compound  space group  system  functional  remark  result
VCrPd14  P4/mmm, no. 123  Va_Pd⁰ (site 4 of 5), 32-atom cell  TASK  doubtful  M_tot per cell 7.639 μB
Mg2NiO3  P-3m1, no. 164  Va_O⁰ (next to 3 Mg and 3 Ni), 54-atom cell  GGA-PBEsol  -  M_tot per cell 16 μB; maximum local spin moment 1.550 μB
BaTiO3  P21/m  Cs substituting for Ba, 1 in 6  BEEF-vdW  -  M_tot per cell 1.002 μB; maximum local spin moment 0.468 μB
NiTeO  P4/nmm, no. 129  Al_Ni, 1 in 8  HISS  doubtful  M_tot per cell 11.83 μB
AgNCO  P21/m, no. 11  H_O, 1 in 8  optB88-vdW  -  M_tot per cell 1 μB; maximum local spin moment 0.404 μB
stishovite (SiO2)  P42/mnm  Au substituting for Si, 1 in 16  r2SCAN-L  -  M_tot per cell 1 μB; maximum local spin moment 0.459 μB
Ruddlesden–Popper Sr3Ti2O7  -  Au_Ti, 1 in 8  AK13  doubtful  M_tot per cell 0.111 μB; maximum local spin moment 0.051 μB
AgH2SO5  P-1, no. 2  Va_Ag⁰ (site 2 of 2), 36-atom cell  SCAN+rVV10  -  M_tot per cell 1 μB; maximum local spin moment 0.479 μB
ZrSe2I2  -  P_Se (site 1 of 2) in a sheet, 1 in 12  r²SCAN  -  M_tot per cell 1 μB; maximum local spin moment 0.191 μB
Al2SnO5  Cmcm, no. 63  Va_Al⁰, 48-atom cell  GGA-PBEsol  -  M_tot per cell 3 μB; maximum local spin moment 0.608 μB
K2MnSe2  Ibam  Zn substituting for Mn, 1 in 6  r²SCAN  not the ground state  M_tot per cell 25 μB; maximum local spin moment 4.426 μB
Mg3In2O6  R3m  Zn substituting for In (5-fold site), 1 in 6  GGA-PBEsol  -  M_tot per cell 1 μB; maximum local spin moment 0.463 μB
Na2NiO2  Cmc21, no. 36  Ga_Ni, 1 in 6  vdW-DF-cx  -  M_tot per cell 1 μB; maximum local spin moment 0.342 μB
InN  -  Mn_In, 12.5% Mn  OFR2  -  M_tot per cell 3.972 μB; maximum local spin moment 3.569 μB
Cu2CdGeTe4  I-42m  Ti substituting for Cu, 1 in 8  r2SCAN+rVV10  doubtful: the moment doesn't fit the electron count, so bands are partly filled on this k-mesh  M_tot per cell 1.471 μB; maximum local spin moment 1.362 μB
wolframite-type MgMoO4  P2/c  P substituting for O (next to 1 Mg and 2 Mo), 12.5% P  WC  -  M_tot per cell 1 μB; maximum local spin moment 0.629 μB